Computed values

[PBEsol] KRbCd2Ir2Cl12 in C2, +1% uniaxial strain along [100] (remark: doubtful): hole effective mass (harmonic mean over directions) = 2.816 m₀
[TASK] ScSbTe₃ in Cmc2₁ (remark: doubtful): hole effective mass (harmonic mean over directions) = 0.659 m₀
[LDA] ordered Sn₀.₆₂₅Ge₀.₃₇₅O in P4mm, biaxially strained by +0.75% in the (001) plane (remark: doubtful: the gap is so narrow that the bands may be inverted): hole effective mass (harmonic mean over directions) = 2.082 m₀
[r2SCAN+D3(BJ)] YS₂ in C2/m: hole effective mass (harmonic mean over directions) = 0.933 m₀
[r2SCAN] C₈H₅ClN₄ in P-1, biaxially strained by -0.5% in the (001) plane: hole effective mass (harmonic mean over directions) = 2.010 m₀
[TM] BaSrPb2Zn2N4 in Amm2: hole effective mass (harmonic mean over directions) = 0.278 m₀
[HLE17] Ag₄SeF₂ in I4/mmm: hole effective mass (harmonic mean over directions) = 1.181 m₀
[HSE06] LaLi₂KBr₆ in R3 (remark: doubtful): hole effective mass (harmonic mean over directions) = 3.017 m₀
[revTPSS] orthorhombic perovskite TiBaO₃, +3% [010]/[100] shear strain (remark: doubtful): hole effective mass (harmonic mean over directions) = 1.168 m₀, energy difference ΔE with respect to the unstrained lattice = 4.338 meV atom⁻¹, tangential stress = 3.712 GPa
[r2SCAN+SOC] baddeleyite-type TaNO, at p = 5 GPa (remark: doubtful): hole effective mass (harmonic mean over directions) = 1.227 m₀
[mTASK] Zn₇PbS₇Se in P3m1: hole effective mass (harmonic mean over directions) = 0.607 m₀, median ħω of optical transitions = 7.595 eV
[vdW-DF2] Ca3GeO5 in P-43m, -0.5% biaxial strain in the (001) plane (remark: doubtful): hole effective mass (harmonic mean over directions) = 2.181 m₀
[r2SCAN+D3(BJ)] C10H7Sb3 in P-1 (remark: doubtful): hole effective mass (harmonic mean over directions) = 0.742 m₀
[TASK] TlK₂CsCl₄ in P2/m, biaxially strained by +1.5% in the (010) plane (remark: doubtful): hole effective mass (harmonic mean over directions) = 2.523 m₀
[rev-vdW-DF2] Pb4Se3Te in P4mm (remark: doubtful: the gap is so narrow that the bands may be inverted): hole effective mass (harmonic mean over directions) = 0.212 m₀
[rVV10] La₂GeBr₂ in R-3m, at the lattice parameters of La₂SnBr₂: hole effective mass (harmonic mean over directions) = 0.799 m₀
[WC] hexagonal BaF₂, at p = 16 GPa: hole effective mass (harmonic mean over directions) = 1.880 m₀, median ħω of optical transitions = 13.05 eV
[LDA] AlScCd₄O₇ in P6₃/mmc (remark: doubtful: the gap is so narrow that the bands may be inverted): hole effective mass (harmonic mean over directions) = 4.395 m₀
[r2SCAN+D4] C14H8S2 in P21/c: hole effective mass (harmonic mean over directions) = 3.030 m₀
[MS1] SrNiTeO6 in P312 (remark: doubtful): hole effective mass (harmonic mean over directions) = 3.993 m₀
[LDA] Li₅PS₄Cl₂ in Amm2, -1.5% axial strain in the [010] direction: hole effective mass (harmonic mean over directions) = 1.217 m₀
[PBEsol+SOC] SnMnTlKI₆ in R3: hole effective mass (harmonic mean over directions) = 0.477 m₀, largest single-site spin moment (m_max) = 4.327 Bohr magnetons, magnitude of the largest atomic orbital magnetic moment = 0.030 Bohr magnetons
[HSE06] MnBa₂P₂O₈ in C2/m, +1.6% biaxial (001) strain at constant perpendicular cell length (remark: doubtful): hole effective mass (harmonic mean over directions) = 1.740 m₀
[PBEsol] ordered Cd₀.₂Hg₀.₂Zn₀.₆Se in Imm2: hole effective mass (harmonic mean over directions) = 0.119 m₀